r2SCAN meta-GGA run on In₃AgHf₄ in I4/mmm finished: bulk modulus = 110 GPa
r2SCAN meta-GGA run on Al₃GaCu₁₂ in P4/mmm finished: electrons per atom (filled shells, Al 3p) = 2.7, band centre from the Fermi level (filled shells, Al 3p) = -4.14 eV
r2SCAN+rVV10 run on NpAcK₂S₄ in P2/m finished: sizes of spin moments (with spin-orbit coupling, Np) = 3.55 μB
r2SCAN+rVV10 run on C12H6CdF2N2O4 in C2/c (remark: elastically unstable) finished: elastic constant (C46) = -1.5 GPa
r2SCAN meta-GGA run on La4Rh3Pt in Pmm2 finished: unscreened plasma energy of free electrons = 3.57 eV, least unscreened plasma energy over polarisations = 3.37 eV, lowest plasmon = 11.08 eV, sunlight absorbed by an opaque piece = 43 %, daylight through a 10 nm film = 18 %, width of hyperbolic range = 0.00 eV
r2SCAN meta-GGA run on beta-AlYbB₄ finished: nearest neighbours (B–B) = 1.73 Å, nearest neighbours (Al–B) = 2.26 Å, nearest neighbours (Yb–B) = 2.61 Å
r2SCAN meta-GGA run on PuSi₂ in P6/mmm finished: plasma frequency = 1.95 eV, rms Fermi velocity = 2.58 ×10⁵ m/s, resistivity times mean free path = 38.8 ×10⁻¹⁶ Ω m², lowest plasma frequency = 1.67 eV, highest plasma frequency = 2.07 eV, resistivity times mean free path along best axis = 35.4 ×10⁻¹⁶ Ω m²
r2SCAN meta-GGA run on PtCoLa₂N in P4/mmm finished: interband ε2 (3 eV) = 9.7, interband ε2 (5 eV) = 8.8